Compound	Symmetry	Case	Theory	Remark	Effective mass of electrons [m₀]
CIN	Pmmn	-	r2SCAN+D3(BJ)	-	1.14
CaSbTe3	R-3	-	TASK	-	0.59
Ag2MgSiO4	I-4	-	PBEsol	-	0.35
C28H12F4N4O2S2	P-1	P = 3 GPa	r2SCAN+D4	doubtful	1.31
RbAuH2S2	Pm	-	PBEsol	-	0.23
Cd5Pb2S6Se	R3m	-	r2SCAN	-	0.98
C6H2B2Cl2O4	P-1	-	LDA	-	1.75
Zr3TiO8	P-43m	-1.2% biaxial strain in the (001) plane	r2SCAN	doubtful	2.13
La3AsS3	P21/m	-	HSE06	-	0.31
wurtzite-stannite MgCu2SiS4	-	-	PBEsol	-	0.23
In2SnF4	I4/mmm	-	r2SCAN+rVV10	-	0.27
defect chalcopyrite HgGa2Se4	I-4	under uniaxial strain of +3% in the [001] direction	GLLB-SC	-	0.14